DFT results

The (110) face of HfTiCu (I4mm) (8.6 Å thick film) was studied in AM05 (remark: doubtful: it includes the strain energy of another functional's geometry), where its surface energy per unit area equals 2.31 J/m^2.
Within r2SCAN+D3(BJ)-ATM, a P dopant on a C site (PC) in CsCuC$_2$ (P4$_2$/mmc) (1 out of 16) is found to have a total spin moment per cell of 1 μB and a highest spin magnetic moment among all atomic sites of 0.262 μB.
A Ge dopant on an Al site (GeAl) (site 3 of 3) in Ga$_4$Al$_3$P$_4$As$_3$ (Cm) (1 out of 9) was studied in DFT-r2SCAN, where its length of lattice vector a equals 17.11 Å, its cell length b equals 3.931 Å, its unit-cell edge length c equals 9.638 Å, its average of the 4 shortest interatomic distances from the doping site equals 2.465 Å and its ΔV$_{atom}$/V$_{atom}$ equals 0.319 %.
Within r2SCAN+D4, a neutral Cl antisite on the Br site (ClBr) in BaClBr (Pnma) (relative to the pure elements, supercell of 24 atoms) is found to have an E$_{form}$ of -0.44 eV.
Within DFT-PBEsol, a Pt dopant on a Pd site (PtPd) in BaPd$_2$Al$_9$ (P6/mmm) (1 out of 4) is found to have a N(E) within ~0.4 eV of E$_F$ of 0.366 states/eV per atom.
A neutral missing Se atom (VSe) (site 1 of 4) in NbWMo$_2$Se$_8$ (Imm2) (calculated in a cell of 24 atoms) was studied in DFT-r2SCAN (remark: doubtful: the average over energy may be far from the value at the Fermi level itself, and can even change the other way), where its N(E) within ~0.4 eV of E$_F$ equals 0.142 states/eV per atom.
A neutral missing P atom (VP) (site 2 of 2) in CaPtP (Pmc2$_1$) (calculated in a cell of 24 atoms) was studied in r2SCAN-L, where its calculated energy gap between occupied and unoccupied states equals 0.000 eV.
A F dopant on an O site (FO) in PtCoO$_2$ delafossite (1 out of 14) was studied in DFT-r2SCAN, where its ΔE$_{sub}$ equals 1.13 eV.
Within DFT-r2SCAN, a Ga dopant on a B site (GaB) in SrIr$_2$B$_2$ (Fddd) (1 out of 12) is found to have a N(E) within ~0.4 eV of E$_F$ of 0.185 states/eV per atom.
A Ni dopant on a Pd site (NiPd) in 1T-PdSe$_2$ (1 out of 9) was studied in DFT-HSE06 (remark: doubtful: it includes the strain energy of another functional's geometry), where its ΔE$_{sub}$ equals 0.08 eV.
Within optB88-vdW, a neutral missing Pd atom (VPd) in CaPd$_2$Sn (Pmmn) (relative to the pure elements, supercell of 32 atoms) (remark: doubtful: it includes the strain energy of another functional's geometry) is found to have an E$_{form}$ of 0.95 eV.
A neutral missing Ni atom (VNi) in Na$_2$NiO$_2$ (Cmc2$_1$) (calculated in a cell of 30 atoms) was studied in DFT-r2SCAN, where its avg. 1NN radial relaxation around the defect (+ outward, − inward) equals 0.227 Å and its max. displacement of host atoms equals 0.433 Å.
A Be dopant on a Mn site (BeMn) (5-fold site) in Mn$_3$N$_2$ (I4/mmm) (1 out of 24) was studied in PET-OMat-S (machine-learned potential), where its ΔE$_{sub}$ equals -0.13 eV.
A neutral missing Mo atom (VMo) in MoCr$_2$ (Fd$\bar{3}$m) (calculated in a cell of 24 atoms) was studied in DFT-PBEsol, where its N(E) within ~0.4 eV of E$_F$ equals 1.120 states/eV per atom.
An Ag dopant on a Pt site (AgPt) in MnPtGe (P$\bar{6}$m2) (1 out of 12) was studied in DFT-PBEsol (remark: doubtful), where its total spin moment per cell equals 42.06 μB.
Within DFT-HSE06, AuSnBi$_2$ (Pmmn) is found to have a N(E) within ~0.2 eV of E$_F$ of 0.391 states/eV per atom.